- low-density amorphous InGaZnO4 (5.53 g/cm³), Ga atom (bonded to 4 O; 3.41 Å from the defect) at an O vacancy holding two H (charge 0; as two H on metals; the missing O was bonded to 3 In and 1 Ga; nearest metals Ga at 1.9 Å, In at 2.3 Å, In at 2.4 Å, In at 2.8 Å and In at 3.6 Å): r²SCAN (remark: not checked against measurements; a learned potential made the glass; includes a lasting rearrangement of the glass; with the core hole its sign may differ) Ga 1s XPS binding energy shift (initial-state approximation) referenced to the mean of all Ga sites in the defect-free film 0.30 eV, defect-induced initial-state shift in the Ga 1s binding energy of the same atom -0.02 eV
- In-Ga-O in the amorphous phase (In:Ga at. ratio 2:1), Ga atom (bonded to 4 O; 3.10 Å from the defect) at an O vacancy (charge 0; the missing O was bonded to 2 In and 1 Ga; nearest metals In at 1.7 Å, In at 1.7 Å, Ga at 2.6 Å, Ga at 3.1 Å and Ga at 3.3 Å): r²SCAN (remark: not checked against measurements; a learned potential made the glass; it may ionize in a larger cell; with the core hole its sign may differ) Ga 1s XPS binding energy shift (initial-state approximation) referenced to the mean of all Ga sites in the defect-free film -0.50 eV, defect-induced initial-state shift in the Ga 1s binding energy of the same atom -0.50 eV
- Ga-Zn-O in the amorphous phase (Ga:Zn at. ratio 2:1), Ga atom (bonded to 5 O; 3.88 Å from the defect) at an O vacancy (charge 0; the missing O was bonded to 3 Ga; nearest metals Ga at 1.4 Å, Ga at 1.6 Å, Ga at 2.3 Å, Zn at 3.2 Å and Ga at 3.3 Å): r²SCAN (remark: not checked against measurements; a learned potential made the glass; with the core hole its sign may differ) Ga 1s XPS binding energy shift (initial-state approximation) referenced to the mean of all Ga sites in the defect-free film 0.04 eV, defect-induced initial-state shift in the Ga 1s binding energy of the same atom 0.09 eV
- non-crystalline In–Ga–Zn oxide with [In]:[Ga]:[Zn] = 3:1:2, Ga atom (bonded to 4 O; to 5 O without the defect; 2.28 Å from the defect) at an O vacancy holding two H (charge 0; as two H on metals; the missing O was bonded to 2 In, 1 Ga and 1 Zn; nearest metals In at 2.1 Å, In at 2.1 Å, Ga at 2.3 Å, Zn at 2.8 Å and Ga at 3.3 Å): r²SCAN (remark: not checked against measurements; a learned potential made the glass; includes a lasting rearrangement of the glass; with the core hole its sign may differ) Ga 1s XPS binding energy shift (initial-state approximation) referenced to the mean of all Ga sites in the defect-free film 0.17 eV, defect-induced initial-state shift in the Ga 1s binding energy of the same atom 0.05 eV
- amorphous In-Ga-Zn oxide (In:Ga:Zn = 1:2:1), Ga atom (bonded to 4 O; 3.37 Å from the defect) at interstitial H (charge +1; as a hydroxyl; nearest metals Zn at 2.4 Å, In at 2.6 Å, In at 2.6 Å, Ga at 2.9 Å and Ga at 3.0 Å): r²SCAN (remark: not checked against measurements; a learned potential made the glass; without the cell's charged background, about 0.2 eV higher per unit of positive charge; with the core hole its sign may differ) Ga 1s XPS binding energy shift (initial-state approximation) referenced to the mean of all Ga sites in the defect-free film 0.29 eV, defect-induced initial-state shift in the Ga 1s binding energy of the same atom 0.11 eV
- amorphous In-Ga-Zn oxide (In:Ga:Zn = 1:3:2), Ga atom (bonded to 4 O; 3.63 Å from the defect) at interstitial H (charge +1; as a hydroxyl; nearest metals Ga at 2.3 Å, Zn at 2.4 Å, Ga at 3.3 Å, Zn at 3.3 Å and Zn at 3.4 Å): r²SCAN (remark: not checked against measurements; a learned potential made the glass; without the cell's charged background, about 0.2 eV higher per unit of positive charge; with the core hole its sign may differ) Ga 1s XPS binding energy shift (initial-state approximation) referenced to the mean of all Ga sites in the defect-free film -0.10 eV, defect-induced initial-state shift in the Ga 1s binding energy of the same atom 0.00 eV
- In-Ga-O in the amorphous phase (In:Ga at. ratio 1:5), Ga atom (bonded to 6 O; 3.36 Å from the defect) at an O vacancy holding two H (charge +2; as one H on metal and a hydroxyl; the missing O was bonded to 1 In and 3 Ga; nearest metals Ga at 1.9 Å, Ga at 2.2 Å, Ga at 2.3 Å, In at 2.5 Å and Ga at 3.6 Å): r²SCAN (remark: not checked against measurements; a learned potential made the glass; without the cell's charged background, about 0.2 eV higher per unit of positive charge; with the core hole its sign may differ) Ga 1s XPS binding energy shift (initial-state approximation) referenced to the mean of all Ga sites in the defect-free film -0.25 eV, defect-induced initial-state shift in the Ga 1s binding energy of the same atom 0.14 eV
- amorphous Ga2O3, Ga atom (bonded to 4 O; 2.91 Å from the defect) at interstitial H (charge -1; as H on metal; nearest metals Ga at 1.5 Å, Ga at 2.9 Å, Ga at 2.9 Å, Ga at 3.0 Å and Ga at 3.0 Å): r²SCAN (remark: not checked against measurements; a learned potential made the glass; usually not the lowest form at this charge; includes a lasting rearrangement of the glass; without the cell's charged background, about 0.2 eV higher per unit of positive charge; with the core hole its sign may differ) Ga 1s XPS binding energy shift (initial-state approximation) referenced to the mean of all Ga sites in the defect-free film 0.31 eV, defect-induced initial-state shift in the Ga 1s binding energy of the same atom 0.07 eV
- non-crystalline In–Ga–Zn oxide with [In]:[Ga]:[Zn] = 4:1:1, Ga atom (bonded to 5 O; 3.21 Å from the defect) at an O vacancy holding one H (charge +1; as H on metal; the missing O was bonded to 2 In and 2 Ga; nearest metals Ga at 1.8 Å, Ga at 2.0 Å, In at 2.3 Å, In at 2.4 Å and Ga at 3.4 Å): r²SCAN (remark: not checked against measurements; a learned potential made the glass; without the cell's charged background, about 0.2 eV higher per unit of positive charge; with the core hole its sign may differ) Ga 1s XPS binding energy shift (initial-state approximation) referenced to the mean of all Ga sites in the defect-free film 0.21 eV, defect-induced initial-state shift in the Ga 1s binding energy of the same atom 0.07 eV
- amorphous Ga-Zn oxide (Ga:Zn = 5:1), Ga atom (bonded to 4 O; 3.60 Å from the defect) at interstitial H (charge +1; as a hydroxyl; nearest metals Ga at 2.3 Å, Ga at 2.4 Å, Ga at 2.5 Å, Ga at 2.5 Å and Ga at 3.1 Å): r²SCAN (remark: not checked against measurements; a learned potential made the glass; without the cell's charged background, about 0.2 eV higher per unit of positive charge; with the core hole its sign may differ) Ga 1s XPS binding energy shift (initial-state approximation) referenced to the mean of all Ga sites in the defect-free film -0.22 eV, defect-induced initial-state shift in the Ga 1s binding energy of the same atom -0.40 eV
- In-Ga-O in the amorphous phase (In:Ga at. ratio 1:1), Ga atom (bonded to 4 O; 2.21 Å from the defect) at interstitial H (charge -1; as H on metal; nearest metals Ga at 1.7 Å, Ga at 2.2 Å, In at 2.3 Å, In at 2.9 Å and Ga at 3.1 Å): r²SCAN (remark: not checked against measurements; a learned potential made the glass; usually not the lowest form at this charge; includes a lasting rearrangement of the glass; without the cell's charged background, about 0.2 eV higher per unit of positive charge; with the core hole its sign may differ) Ga 1s XPS binding energy shift (initial-state approximation) referenced to the mean of all Ga sites in the defect-free film -0.13 eV, defect-induced initial-state shift in the Ga 1s binding energy of the same atom 0.05 eV
- amorphous In-Ga-Zn oxide (In:Ga:Zn = 5:1:3), Ga atom (bonded to 5 O; 3.11 Å from the defect) at an O vacancy (charge +2; the missing O was bonded to 3 In; nearest metals In at 2.1 Å, In at 2.4 Å, In at 2.5 Å, Ga at 3.1 Å and Zn at 3.5 Å): r²SCAN (remark: not checked against measurements; a learned potential made the glass; without the cell's charged background, about 0.2 eV higher per unit of positive charge; with the core hole its sign may differ) Ga 1s XPS binding energy shift (initial-state approximation) referenced to the mean of all Ga sites in the defect-free film 0.13 eV, defect-induced initial-state shift in the Ga 1s binding energy of the same atom 0.08 eV